Calculated properties

Task: estimate the r2SCAN meta-GGA result for K2TeBr4I2 in C2/m.
Answer: calculated band gap 2.02 eV